{"formula": "In2O7Si2", "sg": "No. 12", "case": "+1% biaxial strain in the (001) plane", "xc": "GGA-PBE", "electron band mass [mₑ]": 0.33}
{"formula": "GaN2Sc", "sg": "No. 115", "case": "+1.5% uniaxial strain along [100]", "xc": "GGA-PBEsol", "electron band mass [mₑ]": 0.30}